First-principles data

| crystal | functional | remark | through-sheet diffusion barrier from the deepest site [eV] |
|---|---|---|---|
| one V atom on free-standing monolayer GaS with one S vacancy in the upper face | RPBE on r2SCAN+rVV10 geometries | not checked against measurements | 2.80 |